compound	space group	theory	DOS within ~0.2 eV of E$_{F}$ [states/eV per atom]	spin polarisation near the Fermi level [%]	largest on-site spin moment [Bohr magnetons]
Fe$_{3}$GeAl$_{2}$	P4/mmm, no. 123	LDA	0.966	-28.20	0.498